Computed values

Crystal	Space group	Case	Method	Result
KLiTa2O6	R32	-	PBEsol	frequency of the lowest Γ-point optical mode (negative values denote imaginary frequencies) -155.3 1/cm
ordered SrHf₀.₅Ti₀.₅O₃	Amm2, orthorhombic	starting from the Amm2 structure	PBEsol	frequency of the lowest Γ-point optical mode (negative values denote imaginary frequencies) 69.06 1/cm; direction-averaged optical dielectric constant 4.895; long-wavelength refractive index n_∞ averaged over polarisation directions 2.212
Ba2AlTaO6	P4/mmm	+1% biaxial strain in the (001) plane	PBEsol	frequency of the lowest Γ-point optical mode (negative values denote imaginary frequencies) 95.08 1/cm
ordered Si₀.₅Ge₀.₅	Pmma, orthorhombic	+1.2% equibiaxial strain in (100)	Tersoff (force field)	frequency of the lowest Γ-point optical mode (negative values denote imaginary frequencies) 179.8 1/cm